Relaxed structures from a DFT study of interstitial Pt in MgZn7Se8 (F-43m)

They can include metastable forms and reference structures, such as a clean host or a free molecule. Learned potentials proposed many of the starting structures, and made any amorphous part.

A periodic cell (Mg4PtSe32Zn28, charge +4), relaxed in r2SCAN:
65
Lattice="0 11.4043 0 -11.4043 0 0 0 0 11.4043" pbc="T T T"
Mg -5.728 5.73 0.029
Se -4.179 1.436 1.423
Pt -1.42 1.42 1.417
Se -1.427 4.184 1.425
Se -9.997 7.144 1.41
Se -7.144 9.993 1.413
Se -1.441 10.121 1.441
Se -10.105 1.459 1.458
Se -7.182 4.204 1.45
Se -4.2 7.191 1.452
Zn -8.528 5.738 2.824
Zn -5.747 8.52 2.833
Zn -5.737 2.908 2.922
Zn -2.916 5.736 2.915
Zn -11.338 8.567 2.897
Zn -8.566 11.324 2.9
Zn -11.264 3.032 3.038
Zn -3.031 11.259 3.032
Se -1.425 1.435 4.184
Se -7.195 1.455 4.201
Se -1.453 7.191 4.2
Se -9.855 4.338 4.324
Se -4.293 4.295 4.293
Se -7.119 7.117 4.259
Se -4.33 9.857 4.33
Se -9.962 9.958 4.31
Mg -5.729 0.04 5.727
Zn -8.535 2.832 5.744
Zn -2.922 2.907 5.736
Zn -5.729 5.718 5.726
Mg -0.029 5.731 5.726
Zn -8.516 8.517 5.716
Zn -2.836 8.519 5.745
Zn -11.358 11.346 5.728
Se -9.998 1.42 7.137
Se -7.12 4.261 7.118
Se -9.924 7.14 7.133
Se -4.263 7.116 7.116
Se -7.132 9.93 7.131
Se -1.414 9.993 7.142
Se -4.2 1.453 7.193
Se -1.449 4.203 7.18
Zn -5.745 2.831 8.53
Zn -8.516 5.72 8.515
Zn -2.826 5.738 8.523
Zn -11.378 8.491 8.508
Zn -5.717 8.517 8.514
Zn -8.5 11.382 8.496
Zn -11.349 2.886 8.58
Zn -2.898 11.325 8.565
Se -9.814 9.826 9.814
Se -4.327 4.339 9.851
Se -7.134 7.14 9.923
Se -7.14 1.419 9.995
Se -9.953 4.312 9.953
Se -1.411 7.142 9.995
Se -4.311 9.958 9.96
Se -1.458 1.46 10.099
Mg -11.2 11.22 11.195
Zn -8.581 2.886 11.349
Zn -3.039 3.033 11.258
Zn -2.897 8.567 11.336
Zn -11.359 5.707 11.358
Zn -8.509 8.491 11.377
Zn -5.73 11.345 11.354

A periodic cell (Mg4PtSe32Zn28, charge +2), relaxed in r2SCAN:
65
Lattice="0 11.4043 0 -11.4043 0 0 0 0 11.4043" pbc="T T T"
Zn -8.597 2.826 0.053
Mg -5.669 5.659 0.091
Se -7.119 9.985 1.318
Se -4.215 1.385 1.387
Se -10.011 7.17 1.387
Se -4.238 7.2 1.448
Se -9.942 1.421 1.467
Se -1.422 4.281 1.453
Se -1.438 9.937 1.462
Se -7.153 4.227 1.688
Zn -2.753 0.03 2.849
Zn -11.362 2.834 2.806
Zn -2.919 5.712 2.812
Zn -5.6 8.732 2.77
Zn -8.65 11.211 2.776
Zn -5.71 2.44 2.894
Zn -8.523 6.069 2.881
Zn -0.075 8.507 2.875
Se -9.71 4.227 4.238
Se -4.101 9.956 4.233
Se -7.175 1.053 4.264
Se -1.408 1.527 4.286
Pt -7.095 4.247 4.289
Se -4.465 4.263 4.287
Se -1.454 7.031 4.254
Se -7.107 7.505 4.272
Se -10.091 9.961 4.291
Zn -0.055 0.023 5.712
Zn -8.521 2.476 5.728
Mg -11.311 5.659 5.725
Zn -5.714 6.067 5.688
Zn -2.77 8.516 5.691
Zn -2.886 2.833 5.765
Zn -8.608 8.724 5.795
Mg -5.608 11.213 5.798
Se -7.103 4.279 6.932
Se -1.455 4.248 7.148
Se -1.417 9.975 7.132
Se -10.02 1.377 7.198
Se -4.238 1.421 7.172
Se -9.943 7.195 7.156
Se -4.226 7.18 7.173
Se -7.16 9.949 7.306
Zn -5.651 2.841 8.517
Zn -8.601 5.721 8.512
Zn -0.03 2.86 8.586
Zn -2.822 5.699 8.579
Zn -5.708 8.515 8.645
Zn -0.005 8.567 8.575
Zn -2.832 11.377 8.577
Zn -8.547 0.026 8.651
Se -4.252 4.251 9.941
Se -7.114 1.529 9.993
Se -1.461 1.454 9.955
Se -9.947 4.268 9.983
Se -7.144 7.034 9.959
Se -1.41 7.129 9.986
Se -9.934 9.931 9.958
Se -4.267 9.975 9.986
Zn -5.69 0.026 11.347
Zn -8.527 8.514 11.341
Zn -2.829 2.873 11.387
Zn -0.012 5.68 11.391
Zn -2.823 8.571 11.396
Mg -0.001 11.384 11.392

A periodic cell (Mg4PtSe32Zn28, charge +2, net moment 2 μB), relaxed in r2SCAN:
65
Lattice="0 11.4043 0 -11.4043 0 0 0 0 11.4043" pbc="T T T"
Se -4.255 1.454 1.273
Se -9.914 1.472 1.423
Se -7.171 4.293 1.406
Se -1.395 4.307 1.389
Se -9.967 7.139 1.402
Se -4.233 7.195 1.423
Se -1.407 9.935 1.405
Se -7.158 9.951 1.45
Zn -8.588 -0.001 2.836
Zn -11.305 2.927 2.771
Zn -5.91 2.87 2.83
Zn -8.557 5.736 2.831
Zn -2.778 5.802 2.767
Zn -11.372 8.546 2.832
Zn -5.708 8.519 2.834
Zn -2.832 11.186 2.829
Pt -3.446 2.243 3.456
Se -7.217 1.451 4.248
Se -9.914 4.275 4.226
Se -4.255 4.429 4.243
Se -1.43 7.19 4.226
Se -4.255 9.887 4.247
Se -1.265 1.448 4.251
Se -7.126 7.124 4.271
Se -9.982 9.979 4.27
Mg -5.649 0.052 5.649
Zn -8.589 2.861 5.698
Mg -11.365 5.74 5.672
Zn -2.842 8.518 5.697
Zn -8.528 8.578 5.716
Zn -5.832 5.76 5.831
Zn -11.347 11.267 5.834
Zn -2.833 2.87 5.916
Se -9.984 1.427 7.124
Se -4.272 7.124 7.123
Se -9.921 7.186 7.148
Se -7.119 9.986 7.12
Se -4.254 1.453 7.218
Se -7.16 4.247 7.155
Se -1.408 4.294 7.169
Se -1.459 9.946 7.159
Zn -5.719 8.575 8.528
Zn -8.531 11.387 8.528
Zn -2.841 0.002 8.588
Zn -11.371 2.867 8.558
Zn -5.707 2.865 8.588
Zn -8.562 5.732 8.558
Zn -2.834 5.736 8.557
Zn -11.374 8.545 8.558
Se -1.428 1.473 9.913
Se -4.231 4.277 9.91
Se -7.153 7.185 9.92
Se -9.921 9.953 9.919
Se -7.127 1.429 9.98
Se -9.965 4.298 9.964
Se -1.403 7.141 9.964
Se -4.272 9.978 9.98
Zn -2.78 2.927 11.302
Zn -5.831 11.273 11.339
Mg -11.365 0.027 11.362
Zn -8.558 2.868 11.369
Zn -11.379 5.724 11.377
Mg -5.676 5.74 11.363
Zn -8.562 8.544 11.374
Zn -2.834 8.547 11.37

A periodic cell (Mg4PtSe32Zn28), relaxed in r2SCAN with forces of up to 0.14 eV/Å left:
65
Lattice="0 11.4043 0 -11.4043 0 0 0 0 11.4043" pbc="T T T"
Mg -0.081 0.137 0.13
Se -1.585 4.525 1.221
Se -4.43 1.406 1.402
Se -9.985 7.127 1.417
Se -1.488 9.913 1.448
Se -7.141 9.951 1.398
Se -9.777 1.451 1.452
Se -7.156 4.282 1.457
Se -4.297 7.202 1.455
Pt -1.856 2.42 2.421
Zn -8.519 5.752 2.837
Zn -0.034 8.53 2.838
Zn -2.921 11.374 2.78
Zn -5.744 2.875 2.877
Zn -2.92 5.747 2.857
Zn -5.739 8.562 2.856
Zn -8.482 11.365 2.869
Zn -11.008 2.882 2.957
Se -1.485 7.166 4.244
Se -9.957 9.94 4.239
Se -4.291 9.939 4.232
Se -7.161 1.46 4.275
Se -4.314 4.302 4.291
Se -7.136 7.153 4.295
Se -9.835 4.343 4.353
Se -1.599 1.214 4.524
Zn -2.92 2.871 5.747
Zn -5.721 5.725 5.722
Mg -0.041 5.738 5.733
Zn -8.575 8.54 5.73
Zn -2.88 8.57 5.687
Zn -11.306 11.304 5.73
Mg -5.711 11.391 5.726
Zn -8.514 2.831 5.766
Se -9.985 1.421 7.129
Se -7.133 4.302 7.15
Se -4.281 7.14 7.133
Se -1.435 9.967 7.121
Se -4.298 1.466 7.198
Se -1.486 4.254 7.164
Se -9.985 7.196 7.194
Se -7.202 9.951 7.178
Zn -0.036 2.84 8.531
Zn -8.577 5.729 8.543
Zn -5.736 8.543 8.54
Zn -2.872 11.392 8.524
Zn -5.74 2.858 8.569
Zn -2.881 5.693 8.572
Zn -0.029 8.602 8.595
Zn -8.611 11.379 8.586
Se -1.495 1.457 9.91
Se -9.961 4.247 9.936
Se -4.291 4.24 9.937
Se -7.204 7.185 9.944
Se -4.279 9.956 9.948
Se -7.146 1.412 9.95
Se -1.435 7.133 9.958
Se -10.034 10.016 10.014
Zn -11.314 5.733 11.302
Zn -5.754 11.343 11.334
Zn -2.914 2.802 11.375
Zn -8.487 2.879 11.374
Mg -5.714 5.735 11.385
Zn -2.869 8.527 11.39
Zn -8.615 8.584 11.382

A periodic cell (Mg4PtSe32Zn28, charge +3, net moment 1 μB), relaxed in r2SCAN:
65
Lattice="0 11.4043 0 -11.4043 0 0 0 0 11.4043" pbc="T T T"
Mg -5.717 5.726 0.028
Se -4.131 1.442 1.416
Pt -1.418 1.439 1.384
Se -1.426 4.125 1.425
Se -7.181 4.21 1.447
Se -9.999 7.14 1.413
Se -7.136 9.995 1.419
Se -1.434 10.163 1.433
Se -10.145 1.453 1.452
Se -4.205 7.187 1.454
Zn -8.538 5.728 2.825
Zn -5.737 8.525 2.84
Zn -5.703 2.91 2.892
Zn -2.927 5.691 2.896
Zn -11.35 8.586 2.876
Zn -8.585 11.33 2.89
Zn -11.359 2.908 3.148
Zn -2.924 11.353 3.112
Se -7.186 1.462 4.165
Se -1.466 7.184 4.16
Se -9.879 4.304 4.299
Se -4.291 4.281 4.311
Se -7.127 7.118 4.266
Se -4.3 9.883 4.299
Se -9.98 9.969 4.318
Se -1.438 1.421 4.443
Mg -5.739 0.031 5.686
Zn -8.519 2.832 5.716
Zn -5.728 5.719 5.729
Mg -0.019 5.753 5.682
Zn -8.524 8.527 5.719
Zn -2.835 8.516 5.716
Zn -2.921 2.91 5.809
Zn -11.355 11.338 5.81
Se -9.941 1.42 7.141
Se -7.122 4.259 7.12
Se -9.923 7.135 7.134
Se -4.261 7.124 7.116
Se -7.127 9.934 7.129
Se -4.273 1.454 7.189
Se -1.449 4.279 7.167
Se -1.418 9.933 7.156
Zn -11.348 2.903 8.496
Zn -8.518 5.714 8.522
Zn -2.822 5.759 8.548
Zn -11.382 8.464 8.532
Zn -5.715 8.523 8.52
Zn -2.902 11.336 8.504
Zn -8.474 11.388 8.518
Zn -5.768 2.825 8.562
Se -9.826 9.838 9.826
Se -1.45 1.461 9.865
Se -9.968 4.302 9.939
Se -4.317 4.327 9.856
Se -7.138 7.145 9.931
Se -4.298 9.972 9.95
Se -7.146 1.418 10.041
Se -1.415 7.14 10.04
Zn -2.967 2.946 11.15
Mg -11.265 11.29 11.117
Zn -8.611 2.894 11.366
Zn -11.36 5.673 11.379
Zn -8.516 8.508 11.393
Zn -2.894 8.601 11.363
Zn -5.695 11.352 11.374

A periodic cell (Mg4PtSe32Zn28, charge -2), relaxed in r2SCAN with forces of up to 0.13 eV/Å left:
65
Lattice="0 11.4043 0 -11.4043 0 0 0 0 11.4043" pbc="T T T"
Mg -0.448 0.44 0.444
Se -9.694 1.402 1.449
Se -4.554 1.423 1.351
Se -1.44 4.585 1.432
Se -9.914 7.114 1.417
Se -1.4 9.671 1.397
Se -7.129 9.899 1.418
Se -7.167 4.286 1.453
Se -4.309 7.17 1.462
Pt -1.896 2.049 1.89
Zn -2.7 11.323 2.701
Zn -11.198 2.782 2.833
Zn -5.763 2.835 2.835
Zn -8.521 5.727 2.851
Zn -2.883 5.783 2.88
Zn -11.362 8.45 2.868
Zn -5.688 8.574 2.876
Zn -8.453 11.34 2.879
Se -4.192 9.997 4.19
Se -7.157 1.452 4.297
Se -9.903 4.264 4.262
Se -4.272 4.251 4.268
Se -7.11 7.141 4.299
Se -1.462 7.169 4.305
Se -9.961 9.951 4.28
Se -1.353 1.426 4.548
Zn -8.534 2.849 5.728
Mg -11.392 5.711 5.716
Zn -5.686 5.673 5.679
Zn -8.557 8.541 5.729
Zn -2.877 8.57 5.682
Mg -5.696 11.371 5.692
Zn -2.843 2.831 5.759
Zn -11.364 11.357 5.793
Se -9.911 1.417 7.131
Se -7.136 4.312 7.133
Se -4.301 7.137 7.104
Se -1.421 9.899 7.123
Se -4.301 1.448 7.155
Se -1.458 4.283 7.161
Se -9.958 7.189 7.201
Se -7.187 9.95 7.183
Zn -11.372 2.847 8.473
Zn -5.729 2.85 8.531
Zn -2.852 5.726 8.519
Zn -5.73 8.539 8.55
Zn -2.881 11.337 8.45
Zn -8.576 5.714 8.57
Zn -11.374 8.627 8.646
Zn -8.63 11.365 8.623
Se -1.449 1.401 9.687
Se -7.137 1.417 9.906
Se -4.264 4.264 9.9
Se -1.42 7.117 9.911
Se -9.976 4.257 9.973
Se -7.205 7.189 9.951
Se -4.286 9.951 9.958
Se -10.088 10.093 10.085
Zn -2.847 2.766 11.19
Zn -8.478 2.845 11.372
Mg -5.719 5.713 11.388
Zn -11.378 5.753 11.373
Zn -2.873 8.45 11.358
Zn -8.65 8.624 11.372
Zn -5.8 11.356 11.36

A periodic cell (Mg4PtSe32Zn28, charge -1, net moment 1 μB), relaxed in r2SCAN:
65
Lattice="0 11.4043 0 -11.4043 0 0 0 0 11.4043" pbc="T T T"
Mg -0.4 0.416 0.396
Se -4.495 1.372 1.381
Se -7.155 4.273 1.449
Se -1.393 4.516 1.391
Se -9.932 7.121 1.409
Se -1.444 9.759 1.441
Se -7.125 9.929 1.406
Se -9.75 1.453 1.47
Se -4.279 7.162 1.456
Pt -1.967 2.05 1.964
Zn -5.743 2.841 2.842
Zn -8.53 5.715 2.838
Zn -5.714 8.54 2.847
Zn -2.809 11.274 2.807
Zn -11.229 2.821 2.875
Zn -2.859 5.744 2.853
Zn -11.369 8.477 2.855
Zn -8.468 11.366 2.865
Se -4.253 9.936 4.244
Se -7.154 1.46 4.28
Se -9.908 4.274 4.275
Se -4.258 4.252 4.255
Se -7.117 7.121 4.289
Se -1.46 7.163 4.272
Se -9.935 9.94 4.256
Se -1.386 1.373 4.494
Zn -8.536 2.842 5.724
Zn -2.848 2.84 5.743
Mg -11.394 5.733 5.723
Zn -5.678 5.674 5.674
Zn -8.54 8.532 5.725
Zn -2.856 8.54 5.704
Mg -5.72 11.385 5.717
Zn -11.328 11.317 5.753
Se -9.934 1.408 7.12
Se -7.119 4.296 7.116
Se -4.293 7.122 7.112
Se -1.414 9.925 7.12
Se -4.285 1.459 7.153
Se -1.453 4.273 7.152
Se -9.956 7.204 7.204
Se -7.201 9.953 7.197
Zn -5.726 2.845 8.535
Zn -11.37 2.853 8.479
Zn -8.541 5.724 8.535
Zn -2.843 5.716 8.526
Zn -5.728 8.533 8.536
Zn -2.868 11.364 8.464
Zn -11.374 8.637 8.646
Zn -8.641 11.365 8.636
Se -1.471 1.452 9.743
Se -7.126 1.409 9.929
Se -9.943 4.261 9.94
Se -4.276 4.275 9.907
Se -1.415 7.124 9.928
Se -7.208 7.203 9.95
Se -4.258 9.94 9.932
Se -10.108 10.108 10.105
Zn -2.875 2.819 11.225
Zn -11.333 5.747 11.326
Zn -5.755 11.319 11.32
Zn -8.485 2.852 11.369
Mg -5.727 5.733 11.389
Zn -2.861 8.478 11.369
Zn -8.649 8.636 11.369

A periodic cell (Mg4PtSe32Zn28, charge +3, net moment 1 μB), relaxed in r2SCAN:
65
Lattice="0 11.4043 0 -11.4043 0 0 0 0 11.4043" pbc="T T T"
Zn -8.614 2.8 0.016
Mg -5.669 5.692 0.06
Se -4.179 1.348 1.359
Se -10.03 7.195 1.363
Se -4.228 7.195 1.443
Se -7.112 9.976 1.396
Se -9.949 1.423 1.463
Se -1.421 4.282 1.455
Se -1.438 9.935 1.464
Se -7.155 4.224 1.65
Zn -5.582 2.555 2.791
Zn -11.4 2.803 2.8
Zn -2.884 5.74 2.807
Zn -8.617 5.992 2.796
Zn -5.617 8.636 2.803
Zn -8.619 11.295 2.797
Zn -0.054 8.537 2.875
Zn -2.779 11.378 2.87
Se -7.17 1.324 4.245
Se -9.76 4.235 4.229
Se -4.187 9.951 4.247
Se -1.416 1.483 4.293
Pt -7.105 4.255 4.291
Se -4.425 4.27 4.287
Se -1.451 7.08 4.252
Se -7.102 7.27 4.287
Se -10.006 9.959 4.288
Mg -11.347 5.69 5.729
Zn -2.793 8.549 5.68
Zn -0.041 11.377 5.705
Zn -8.632 2.582 5.821
Zn -2.86 2.809 5.784
Zn -5.619 5.965 5.811
Zn -8.6 8.632 5.792
Mg -5.641 11.322 5.762
Se -7.111 4.276 6.978
Se -1.455 4.249 7.148
Se -1.422 9.97 7.131
Se -10.041 1.344 7.216
Se -4.228 1.42 7.18
Se -9.957 7.185 7.171
Se -4.193 7.204 7.194
Se -7.147 9.942 7.215
Zn -5.633 2.81 8.545
Zn -8.612 5.748 8.547
Zn -0.032 2.865 8.589
Zn -2.816 5.697 8.587
Zn -5.712 8.54 8.612
Zn -0.012 8.57 8.58
Zn -8.525 11.383 8.622
Zn -2.828 11.374 8.58
Se -1.456 1.457 9.949
Se -4.253 4.252 9.942
Se -7.111 1.487 9.991
Se -9.949 4.277 9.985
Se -7.147 7.085 9.955
Se -1.414 7.131 9.985
Se -9.929 9.933 9.952
Se -4.269 9.968 9.977
Zn -2.819 2.872 11.377
Zn -0.027 5.688 11.387
Zn -8.525 8.548 11.36
Zn -2.821 8.575 11.391
Zn -5.694 11.382 11.364
Mg -0.006 11.38 11.386

A periodic cell (Mg4PtSe32Zn28, charge +3, net moment 1 μB), relaxed in r2SCAN with forces of up to 0.12 eV/Å left:
65
Lattice="0 11.4043 0 -11.4043 0 0 0 0 11.4043" pbc="T T T"
Zn -2.89 8.528 0.002
Se -4.278 1.478 1.406
Pt -9.996 4.168 1.422
Se -1.257 4.253 1.411
Se -4.237 7.075 1.442
Se -9.976 7.29 1.403
Se -1.505 9.947 1.443
Se -7.075 9.973 1.403
Se -9.917 1.331 1.46
Se -7.341 4.209 1.463
Zn -5.657 8.526 2.824
Zn -2.926 11.367 2.824
Zn -5.704 2.797 2.9
Zn -2.839 5.742 2.921
Zn -8.526 5.986 2.899
Zn -0.067 8.649 2.894
Zn -8.457 11.29 2.93
Zn -0.14 2.553 2.958
Se -9.935 4.214 4.061
Se -4.27 4.264 4.248
Se -1.444 7.179 4.239
Se -4.245 9.907 4.228
Se -7.136 1.422 4.259
Se -7.069 7.169 4.318
Se -9.973 9.971 4.308
Se -1.516 1.309 4.357
Mg -0.024 5.682 5.646
Zn -8.497 2.798 5.689
Zn -2.88 2.853 5.738
Zn -5.683 5.673 5.723
Zn -8.566 8.523 5.747
Zn -2.87 8.531 5.706
Mg -5.669 11.356 5.715
Zn -11.387 11.366 5.766
Se -9.979 1.48 7.12
Se -7.15 4.268 7.122
Se -4.276 7.106 7.115
Se -7.156 9.912 7.141
Se -1.427 9.944 7.117
Se -4.235 1.442 7.156
Se -1.436 4.235 7.153
Se -9.95 7.075 7.155
Zn -5.652 2.866 8.513
Zn -2.874 5.677 8.52
Zn -11.39 8.535 8.504
Zn -5.679 8.547 8.524
Zn -8.556 11.37 8.472
Zn -2.862 11.359 8.524
Zn -0.063 2.808 8.564
Zn -8.503 5.73 8.579
Se -7.03 1.334 9.865
Se -1.473 1.418 9.919
Se -7.147 7.184 9.936
Se -1.477 7.173 9.907
Se -9.944 9.953 9.881
Se -4.235 4.244 9.96
Se -4.259 9.947 9.959
Se -9.983 4.252 10.128
Zn -8.429 2.575 11.262
Zn -2.83 2.806 11.335
Zn -0.054 5.962 11.339
Zn -8.501 8.646 11.319
Mg -0.052 11.333 11.34
Mg -5.758 5.683 11.374
Zn -5.632 11.371 11.385

A periodic cell (Mg4PtSe32Zn28, charge +2, net moment 2 μB), relaxed in r2SCAN:
65
Lattice="0 11.4043 0 -11.4043 0 0 0 0 11.4043" pbc="T T T"
Zn -8.528 2.818 0.001
Zn -2.843 2.836 0.035
Mg -5.7 5.688 0.012
Zn -8.567 8.539 0.009
Se -9.926 1.448 1.446
Se -4.278 1.401 1.42
Se -1.387 4.269 1.39
Se -9.97 7.113 1.415
Se -4.229 7.179 1.413
Se -1.443 9.942 1.44
Se -7.125 9.962 1.412
Se -7.158 4.23 1.467
Zn -2.76 5.776 2.737
Zn -5.83 2.695 2.792
Zn -11.37 2.854 2.817
Zn -8.573 5.678 2.836
Zn -11.372 8.565 2.815
Zn -5.676 8.553 2.817
Zn -8.56 11.373 2.826
Zn -2.843 11.377 2.819
Se -4.23 4.273 4.077
Se -1.387 1.404 4.231
Se -9.944 4.234 4.23
Se -7.13 7.137 4.238
Se -1.44 7.205 4.202
Se -4.244 9.957 4.209
Se -7.202 1.416 4.272
Se -9.966 9.968 4.26
Mg -11.38 5.744 5.637
Zn -2.789 8.655 5.635
Zn -2.794 2.632 5.734
Zn -8.591 2.843 5.692
Zn -5.911 5.69 5.71
Zn -8.577 8.536 5.688
Zn -11.377 11.383 5.682
Mg -5.703 11.37 5.694
Pt -3.429 5.138 6.188
Se -9.97 1.398 7.122
Se -7.167 4.231 7.148
Se -9.943 7.153 7.145
Se -4.213 7.261 7.135
Se -7.165 9.91 7.143
Se -1.389 9.994 7.118
Se -4.253 1.405 7.175
Se -1.337 4.218 7.186
Zn -5.683 2.834 8.546
Zn -8.592 5.685 8.531
Zn -11.368 8.562 8.525
Zn -2.839 11.362 8.539
Zn -8.532 11.376 8.559
Zn -11.299 2.67 8.707
Zn -2.82 5.673 8.733
Zn -5.849 8.6 8.687
Se -9.926 9.932 9.935
Se -7.115 1.415 9.962
Se -1.493 1.416 9.97
Se -4.25 4.204 9.978
Se -9.965 4.254 9.977
Se -7.203 7.103 9.963
Se -1.379 7.147 9.975
Se -4.274 9.961 9.961
Zn -11.371 5.688 11.394
Zn -2.83 8.569 11.388
Mg -11.379 11.385 11.401
Zn -5.725 11.38 11.392

A periodic cell (Mg4PtSe32Zn28, charge +1, net moment 1 μB), relaxed in r2SCAN with forces of up to 0.11 eV/Å left:
65
Lattice="0 11.4043 0 -11.4043 0 0 0 0 11.4043" pbc="T T T"
Mg -0.06 0.053 0.07
Se -4.486 1.552 1.289
Se -1.406 4.375 1.411
Se -9.949 7.125 1.421
Se -1.41 9.79 1.413
Se -7.129 9.968 1.433
Se -9.904 1.476 1.459
Se -7.19 4.295 1.453
Se -4.259 7.157 1.465
Pt -2.378 1.919 2.413
Zn -11.296 2.916 2.83
Zn -2.888 10.996 2.833
Zn -8.524 0.021 2.855
Zn -5.774 2.949 2.888
Zn -8.544 5.735 2.866
Zn -2.875 5.738 2.884
Zn -11.367 8.479 2.878
Zn -5.741 8.509 2.852
Se -9.935 9.951 4.245
Se -7.16 1.486 4.25
Se -9.91 4.282 4.268
Se -4.289 4.308 4.304
Se -7.13 7.124 4.306
Se -1.457 7.157 4.269
Se -4.31 9.872 4.314
Se -1.257 1.579 4.509
Mg -5.712 0.044 5.722
Zn -8.547 2.854 5.733
Mg -11.387 5.724 5.731
Zn -5.72 5.705 5.74
Zn -2.844 8.511 5.746
Zn -8.529 8.558 5.73
Zn -11.303 11.271 5.749
Zn -2.872 2.954 5.796
Se -9.967 1.417 7.126
Se -4.29 7.125 7.149
Se -1.424 9.969 7.132
Se -4.236 1.484 7.17
Se -7.126 4.273 7.155
Se -1.437 4.298 7.211
Se -9.933 7.192 7.18
Se -7.167 9.978 7.172
Zn -2.84 0.021 8.533
Zn -11.376 2.859 8.535
Zn -5.728 8.56 8.536
Zn -5.696 2.855 8.576
Zn -8.541 5.729 8.554
Zn -2.848 5.736 8.569
Zn -11.384 8.578 8.577
Zn -8.573 11.393 8.584
Se -1.443 1.476 9.912
Se -4.246 4.285 9.938
Se -7.172 7.194 9.945
Se -4.238 9.952 9.941
Se -7.116 1.423 9.98
Se -9.943 4.269 9.96
Se -1.399 7.124 9.964
Se -9.982 9.992 9.987
Zn -2.822 2.897 11.315
Zn -11.324 5.739 11.345
Zn -5.751 11.267 11.306
Zn -8.525 2.863 11.401
Mg -5.722 5.726 11.396
Zn -2.867 8.474 11.368
Zn -8.576 8.579 11.392

A periodic cell (Mg4PtSe32Zn28, charge +1, net moment 1 μB), relaxed in r2SCAN:
65
Lattice="0 11.4043 0 -11.4043 0 0 0 0 11.4043" pbc="T T T"
Zn -2.876 2.959 0.084
Zn -8.457 8.559 0.084
Mg -0.028 11.391 0.112
Se -4.267 1.452 1.399
Se -7.17 4.255 1.407
Se -1.392 4.333 1.416
Se -9.975 7.166 1.392
Se -4.266 7.164 1.427
Se -7.099 10.047 1.42
Se -9.944 1.487 1.457
Se -1.514 9.914 1.462
Zn -8.568 0.029 2.843
Zn -11.397 2.881 2.838
Zn -5.698 2.888 2.803
Zn -8.534 5.737 2.793
Zn -2.874 5.724 2.826
Zn -0.028 8.54 2.824
Zn -5.709 8.562 2.821
Zn -2.887 11.402 2.821
Se -7.134 1.485 4.193
Se -1.47 1.458 4.199
Se -9.929 4.301 4.189
Se -4.284 4.296 4.247
Se -7.134 7.151 4.244
Se -1.475 7.161 4.216
Se -9.984 9.964 4.213
Se -4.265 9.95 4.212
Zn -8.377 3.044 5.564
Zn -0.081 11.362 5.551
Mg -5.702 0.021 5.666
Zn -2.879 2.849 5.661
Mg -11.403 5.72 5.667
Zn -5.697 5.737 5.662
Zn -2.886 8.542 5.654
Zn -8.584 8.552 5.662
Se -9.974 1.514 6.734
Se -4.244 1.465 7.13
Se -7.086 4.338 7.139
Se -1.487 4.269 7.112
Se -4.285 7.137 7.099
Se -9.959 7.177 7.13
Se -7.157 9.938 7.111
Se -1.454 9.962 7.054
Zn -5.669 2.859 8.527
Zn -8.568 5.75 8.528
Zn -2.87 5.725 8.52
Zn -0.066 8.517 8.499
Zn -5.702 8.551 8.517
Zn -2.889 11.363 8.49
Zn -0.108 3.057 8.639
Zn -8.357 11.318 8.636
Pt -10.734 0.661 8.779
Se -4.218 4.249 9.919
Se -7.175 7.203 9.922
Se -4.293 9.973 9.94
Se -1.531 1.398 9.973
Se -7.076 1.463 9.979
Se -9.965 4.344 9.978
Se -1.461 7.132 9.952
Se -10.041 9.882 9.978
Zn -5.66 0.021 11.376
Zn -8.579 2.849 11.372
Mg -5.709 5.71 11.36
Zn 0 5.762 11.374
Zn -2.886 8.548 11.375

A periodic cell (Mg4PtSe32Zn28), relaxed in r2SCAN:
65
Lattice="0 11.4043 0 -11.4043 0 0 0 0 11.4043" pbc="T T T"
Zn -2.881 2.833 0.004
Se -4.312 1.395 1.395
Se -9.983 1.479 1.414
Se -7.182 4.244 1.427
Se -1.446 4.287 1.394
Se -9.986 7.101 1.413
Se -4.292 7.208 1.417
Se -1.469 9.938 1.431
Se -7.164 9.978 1.368
Zn -2.852 5.801 2.749
Zn -2.85 0.017 2.816
Zn -5.796 2.801 2.826
Zn -0.035 2.855 2.823
Zn -0.021 8.529 2.811
Zn -5.72 8.637 2.813
Zn -8.65 11.35 2.752
Zn -8.537 5.678 2.864
Se -4.05 4.095 4.047
Se -7.22 1.31 4.182
Se -9.972 4.239 4.207
Se -1.478 7.169 4.221
Se -7.189 7.274 4.21
Se -10.029 9.972 4.227
Se -4.233 9.969 4.217
Se -1.399 1.394 4.251
Pt -6.071 3.86 5.361
Zn -8.571 2.809 5.605
Mg -5.691 0.002 5.701
Zn -2.81 2.804 5.705
Mg -0.013 5.697 5.671
Zn -8.59 8.64 5.681
Zn -2.821 8.612 5.669
Zn -0.01 11.383 5.675
Zn -5.712 6.156 5.752
Se -10.006 1.401 7.078
Se -1.456 4.242 7.144
Se -9.978 7.208 7.105
Se -1.421 9.994 7.119
Se -4.217 1.434 7.173
Se -4.211 7.258 7.196
Se -7.177 9.972 7.159
Se -7.378 4.079 7.389
Zn -8.586 0.022 8.541
Zn -11.393 2.84 8.521
Zn -2.85 5.669 8.547
Zn -0.029 8.56 8.541
Zn -5.686 2.796 8.59
Zn -8.662 5.81 8.57
Zn -5.734 8.622 8.588
Zn -2.833 11.399 8.567
Se -1.458 1.481 9.935
Se -4.247 4.238 9.936
Se -7.175 7.175 9.926
Se -9.96 9.938 9.923
Se -7.148 1.391 9.998
Se -10.005 4.286 9.964
Se -1.433 7.121 9.958
Se -4.269 9.994 9.978
Zn -8.571 2.858 11.374
Mg -5.722 5.695 11.378
Zn -0.018 5.686 11.39
Zn -8.59 8.533 11.387
Zn -2.853 8.553 11.373
Zn -5.721 11.386 11.387
Mg -0.018 11.401 11.373
